Formula	Symmetry	System	experiment	Functional	Remark	Result
Ge3ZnO4	Pm, no. 6	-	-	DFT-LDA	-	orientationally averaged effective hole mass (harmonic average) 0.706 m_e
α-Rb2Te (110) surface	Pnma, no. 62	9.4 Å film	Rb2Te (phase not stated): electron affinity = 0.5 eV	GGA-PBEsol	-	electron affinity χ 1.56 eV
Co2Ni3 (10-11) surface	R-3m, no. 166	8.4 Å film	-	GGA-PBEsol	-	net magnetization 1.10 Bohr magnetons per atom
Al5P2Sb3 (11-20) surface	R3m, no. 160	6.2 Å film	-	r²SCAN	-	electron affinity χ 4.92 eV
FeAl (001) surface	Imma, no. 74	16.3 Å film	-	r²SCAN	-	surface energy γ 1.68 J/m²
Fe2PtAu (110) surface	P4/mmm, no. 123	7.6 Å film	-	rMS-RPBEl	-	DOS near E_F (about ±0.2 eV) 0.670 states/eV per atom; spin polarization near E_F -55.84 %; maximum atom-resolved spin moment 3.178 μB
B2NP (100) surface	P-4m2, no. 115	7.2 Å film	-	GGA-PBEsol	-	surface energy γ 1.53 J/m²
Co5NiCu2	Pmm2, no. 25	neutral cobalt vacancy (V_Co) (next to 8 Co and 4 Cu), 32-atom cell, from the pure elements	-	HSE	doubtful: it includes the strain energy of another functional's geometry	formation energy 0.84 eV
RbHS	Cmcm, no. 63	-	RbHS (R-3m): formation enthalpy = -62.4 kcal/mol (298 K)	r2SCAN+D4	doubtful: it includes the strain energy of another functional's geometry	formation energy -0.94 eV atom⁻¹
La5GeSe4	I4/m, no. 87	-	-	HSE	-	DOS near E_F (about ±0.4 eV) 0.395 states/eV per atom
MgTiPd	P4/nmm, no. 129	neutral titanium vacancy (V_Ti), 54-atom cell	-	HSE	-	DOS near E_F (about ±0.4 eV) 0.460 states/eV per atom
PtAu4Ag	Cmc21, no. 36	-	-	r²SCAN	-	unit cell dimension a 2.877 angstrom; lattice constant b 14.87 angstrom; c 9.572 angstrom; theoretical density 17.70 g/cm^3; mean NN distance 2.843 angstrom; minimum distance between any two atoms 2.834 angstrom